PBEsol ΔSCF on r2SCAN+rVV10 geometries run on bare RuAl(110), Cl atom (bonded to 2 Ru and Al of the surface) of reacted SiMe3Cl (split into C2H6Si (on Ru), CH3 (on Ru) and Cl (on Al and Ru)), coverage 1.00 per nm² (remark: its lab check passed, but had no case like this; other products may be lower) finished: chlorine 2p3/2 electron binding energy below the Fermi level after calibration against a single experimental peak = 198.95 eV
TASK on r2SCAN+rVV10 geometries run on a shorted capacitor of wurtzite Al0.67Sc0.33N (0001) between Ti-ended TiN(111) electrodes, 16 cation planes thick, ordered alloy with zigzag chains of the rarer cation, rock-salt TiN strained to fit the film, abrupt single-domain model (remark: the same calculation in HSE06 missed its lab check; the electrode is strained by up to 5.6%) finished: n-type Schottky barrier with polarisation pointing away from the interface = 0.88 eV, electron barrier Φe at the interface with positive bound polarization charge = 2.10 eV, hole barrier Φh at the interface with negative bound polarization charge = 3.11 eV, hole barrier Φh at the interface with positive bound polarization charge = 1.89 eV
r2SCAN-D4//ωB97X-D3(BJ) run on removal of one chlorine atom from an isolated HfCl₃(NSi₂H₆) molecule to leave HfCl₂(NSi₂H₆) (remark: not checked against measurements) finished: 0 K bond dissociation energy = 5.28 eV
r2SCAN+rVV10 run on a vacancy of Si in free-standing monolayer WSi2N4 (remark: an unsure charge correction; such values missed their lab check) finished: charge-state transition level (1-/2-) referenced to the VBM = 0.85 eV, charge-state transition level (1-/2-) under the CBM = 1.40 eV, charge-state transition energy E(-1/-2) on the absolute vacuum scale = -4.37 eV
r2SCAN+rVV10 run on Ca adatom on a free-standing GaSe monolayer containing a single top-layer Se vacancy, at the transition state for passing through finished: Δz from the sheet mid-plane (positive upward) = -0.17 Å, net Bader charge of Ca = 1.38 e, Hirshfeld atomic spin moment, Ca = 0.00 μ_B, net spin magnetization = 0 μ_B, shortest Ca–Ga distance d_min = 2.82 Å, shortest Ca–Se distance d_min = 2.86 Å
r2SCAN+rVV10//PBE0-D3(BJ) run on the gas-phase reaction CoCp2 → CoCp + Cp (remark: not checked against measurements; a ground state's spin is unsure) finished: ΔH_rxn at 298 K = 394.6 kJ/mol
RPBE//rev-vdW-DF2 run on CH₃CH(CH₃)N* + O* → CH₃C(CH₃)N* + OH* step on the (111) surface of Cu finished: Ea relative to separately adsorbed reactants = 0.93 eV
DD-RSH-CAM run on cubic In₂O₃, iridium incorporated on the indium sublattice, on the 8a site with 6 O neighbours at a mean 2.18 Å (remark: a lower state may be missing; spin-orbit coupling matters here, and is left out; less sure for a partly filled d or f shell; the host's gap may be too wide) finished: charge-state transition level (2+/1+) referenced to the VBM = 1.80 eV, charge-state transition level (2+/1+) under the CBM = 1.87 eV, charge-state transition level (1+/0) referenced to the VBM = 2.83 eV, charge-state transition level (1+/0) under the CBM = 0.85 eV
RPBE-D3//r2SCAN+rVV10 run on CoCp2 adsorbed on fluorinated monoclinic HfO2(-111), with 18.3 F per nm², coverage 0.76 per nm², intact (remark: not checked against measurements; the surface is metastable, as it has a lower form; a bond of the surface opens) finished: adsorbate binding energy Eb (more negative = stronger binding) = -1.13 eV
LDA on r2SCAN+rVV10 geometries run on Hi• bound to lattice nitrogen at the (10-10) 180° domain boundary of wurtzite AlN, the zigzag inversion boundary IDB*, charge +1, one defect per 185 Å² of wall, wall moving held flat (remark: not checked against measurements) finished: pristine-wall migration barrier for the same area of wall = 5.791 eV
rev-vdW-DF2 run on CH₃CC* + O* → CH₂CC* + OH* step on the (321) surface of Mo (remark: not checked against measurements) finished: reaction energy with each species adsorbed separately = 0.57 eV
r2SCAN-D4//ωB97X-D3(BJ) run on gas-phase electron-impact dissociative ionization C₄H₂ + e⁻ → H⁺ + CHCCC + 2e⁻, parent molecule: butadiyne finished: thermodynamic energy threshold E_thr at 0 K = 18.99 eV
r2SCAN+rVV10 run on wurtzite GaN with Y on 4.17% of the cation sites, stress-free, one quasi-random Ga46Y2N48 cell, single domain (remark: this method missed its lab check) finished: piezoelectric charge coefficient (d33) = 3.5 pm/V, piezoelectric charge coefficient (d31) = -1.8 pm/V, piezoelectric charge coefficient (d15) = -3.7 pm/V, substrate-clamped piezoelectric response d33,f along c = 2.50 pm/V
transition-state theory on rev-vdW-DF2//r2SCAN+rVV10 run on otherwise H-covered Ge(001)-2×1, reaction SiH4(g) → SiH3* + H* (dissociative adsorption) at the two atoms of one dimer (bare Ge and bare Ge), 2.56 nm² cell (remark: r2SCAN+rVV10 missed its lab check on barriers) finished: decadic logarithm of the rate per available site in 1/s, from the gas phase over the barrier, at 1 Torr and 300 °C = -0.5, decadic logarithm of the rate per available site in 1/s, from the gas phase over the barrier, at 1 Torr and 400 °C = 0.1, decadic logarithm of the rate per available site in 1/s, from the gas phase over the barrier, at 1 Torr and 500 °C = 0.5, log₁₀ of the first-order rate constant for reaction from the adsorbed state, in s⁻¹, at 300 °C = 6.6, log₁₀ of the first-order rate constant for reaction from the adsorbed state, in s⁻¹, at 400 °C = 7.4, log₁₀ of the first-order rate constant for reaction from the adsorbed state, in s⁻¹, at 500 °C = 8.0
DD-PBE0 on HSE06 geometries run on beta-Si₃N₄ [P6₃/m], defect pair of silicon on the nitrogen site and a missing nitrogen atom, charge -1, spin 1/2, on the N site with 3 Si at a mean 1.74 Å and the N site with 3 Si at a mean 1.74 Å, about C1 symmetry, nucleus: Si with 3 Si at 2.17 to 2.21 Å, part of the defect, 2.54 Å from the atom with the most spin (remark: this charge is never the stable one; the isotropic part lacks core polarization) finished: A_iso(²⁹Si) = -158 MHz, axial component b of the ²⁹Si hyperfine tensor (A∥ = a + 2b) = 6.02 MHz
ωB97M-V//ωB97X-D3(BJ) run on gaseous NMe3, name: trimethylamine finished: weight of N-centered 2p orbitals in the vertical-ionization hole orbital = 67 %, weight of H-centered 1s orbitals in the vertical-ionization hole orbital = 23 %, weight of C-centered 2p orbitals in the vertical-ionization hole orbital = 4 %, weight of N-centered 2s orbitals in the vertical-ionization hole orbital = 4 %, root-mean-square radius of the orbital emptied on vertical ionisation = 1.5 Å
rev-vdW-DF2 run on CH₂C(C)C(C)CH₂ on Ru(10-15) (remark: this method missed its lab check) finished: E_form using CH₄ gas and H₂ gas as references = 4.71 eV
r2SCAN+rVV10 run on rocksalt-structured GaN with substitutional Ti (12.5% of cation sites) and charge-compensating cation vacancies (4.17% of cation sites), stress-free, one quasi-random Ga40Ti6N48 cell finished: ECN of Ga = 5.9, average bond length lav of Ga = 2.099 Å, ECN of Ti = 5.1, average bond length lav of Ti = 2.044 Å, ECN of N = 5.6, average bond length lav of N = 2.093 Å
PBEsol on HSE06 geometries run on h-BN, boron–nitrogen divacancy, at the measured lattice, charge -1, spin 1/2, about C2v symmetry, nucleus: B with 3 N at 1.39 to 1.47 Å, 1.39 Å from the atom with the most spin, mean of 2 alike finished: isotropic ¹¹B hyperfine coupling constant = -4.03 MHz, ¹¹B anisotropic hyperfine constant b (A∥ = a + 2b) = 3.20 MHz, ¹¹B quadrupolar coupling constant CQ = 3.34 MHz, net spin within the atom's Voronoi cell = 0.001 electrons
rev-vdW-DF2 run on NiCp2 adsorbed on Ni/Si-terminated NiSi(010) (axes b < a < c) finished: d_min(C–Si), adsorbate C to surface Si = 1.95 Å, r_max(C–C), adsorbate-internal bonds = 1.56 Å, longest Ni-C bond length in the adsorbate = 2.16 Å
LAK ΔSCF on r2SCAN geometries run on InGaZnO₄ quenched into the amorphous state at 270 K ps⁻¹, O atom (of a hydroxyl; neighbours In at 2.31 Å (which has 4 O), In at 2.40 Å (6 O), In at 2.46 Å (7 O), In at 2.57 Å (6 O); H at 0.976 Å; 0.98 Å from the defect) at interstitial H (charge -1; as a hydroxyl; nearest metals Zn at 2.3 Å, In at 2.5 Å, In at 2.6 Å, In at 2.7 Å and In at 2.9 Å) (remark: a learned potential made the glass; metals trap two of the electrons, and in HSE06 such forms are almost never as stable as charge +1; without the cell's charged background, about 0.2 eV higher per unit of positive charge) finished: O 1s BE shift vs. mean O BE of the defect-free film = 1.12 eV
DD-PBE0 on HSE06 geometries run on Si, defect pair of a nitrogen substitutional and a tin substitutional, charge 0, spin 1/2, about C3v symmetry, nucleus: Si with 4 Si at 2.35 to 2.37 Å, 7.63 Å from the atom with the most spin, mean of 3 alike finished: net spin within the atom's Voronoi cell = 0.006 electrons
DD-PBE0 run on an interstitial N2 molecule in amorphous In-Ga oxide (In:Ga = 1:2), at a site beside a void where it rests at charge 0 as an N2 molecule, with N bonded to no metal, and N bonded to no metal, Fermi level at the conduction band minimum, against N2 gas (remark: a learned potential made the glass; not checked against measurements; without dispersion; one site in one model) finished: formation energy in charge state 0 = 2.45 eV
LAK + Boltzmann transport with a constant relaxation time run on Ba [Im-3m], r2SCAN structure (remark: the same calculation in r2SCAN missed its lab check on Hall coefficients for a constant mean free path; the structure isn't fully relaxed) finished: ordinary low-field Hall coefficient RH at 295 K (negative for electrons) = 6.95 ×10⁻¹⁰ m³/C